First-principles data

We ran EAM (force field) on CoCuAl (F-43m) and found that its lowest optical phonon frequency at Γ (imaginary shown as negative) is 204.3 cm^-1.
We ran EAM (force field) on intermetallic TiTa2Mo (F-43m) and found that its lowest optical phonon frequency at Γ (imaginary shown as negative) is 138.5 cm^-1.
We ran PET-OMat-S (machine-learned potential) on Li4MnNiGe2S8 (Amm2) and found that its lowest optical phonon frequency at Γ (imaginary shown as negative) is 63.61 cm^-1.
When Ni3AgInBi (P-6m2) is calculated with PET-OMat-S (machine-learned potential), the lowest optical phonon frequency at Γ (imaginary shown as negative) is -58.50 cm^-1.